## B12ClN3Sc7Ti3 (P3m1)
r2SCAN results
shear modulus G: 180 GPa
modulus of elasticity in tension: 412 GPa

## 4H-CSi (P63mc)
r2SCAN+rVV10 results
shear modulus G: 202 GPa
modulus of elasticity in tension: 469 GPa
experiment: Young's modulus = 480 GPa (4H, single crystal, 298 K, p-type layer, doubly-clamped beams, resonant beam frequency); CSi (hexagonal (α), P63mc): shear modulus = 168.3 GPa (293 K)

## Ag3Cs6SbTa2Te12 (Fddd)
r2SCAN+rVV10 results
shear modulus G: 6 GPa
modulus of elasticity in tension: 15 GPa

## NTiV (P4/nmm)
r2SCAN results
shear modulus G: 140 GPa
modulus of elasticity in tension: 351 GPa